DFT results

compound; case; theory; remark; ⁶⁷Zn quadrupolar coupling constant C_Q [MHz]
a-InGaZnO4; "Zn atom (bonded to 4 O; 2.64 Å from the defect) at interstitial H (charge -1; as a hydroxyl; nearest metals Zn at 2.6 Å, Zn at 2.7 Å, In at 2.7 Å, In at 2.9 Å and Zn at 3.4 Å)"; LAK on r²SCAN geometries; "such values missed their lab check; a learned potential made the glass; it may ionize in a larger cell; metals trap two of the electrons, and in HSE06 such forms are almost never as stable as charge +1"; -19.7